DFT results

formula, symmetry, functional, remark, mixing enthalpy with respect to C2/c Cd3S2Se and C2/c Cd3S2Te [meV atom⁻¹]
Cd6S4TeSe, C2, LAK, doubtful: it includes the strain energy of another functional's geometry, 3.279